Simulation summary

| crystal | functional | remark | log10 of the crossing frequency in s⁻¹ through a single pore from the gas at 1 bar, 25 °C | log10 of the crossing frequency in s⁻¹ through a single pore from the gas at 1 bar, 400 °C |
|---|---|---|---|---|
| free-standing porous h-BN monolayer (one six-atom ring missing, 6 edge atoms capped with one H each) interacting with a single HCl molecule | transition-state theory on HSE06-D3(BJ) on r2SCAN+rVV10 geometries | not checked against measurements; rough, by a factor of ten or more; no tunnelling | -28.6 | -9.9 |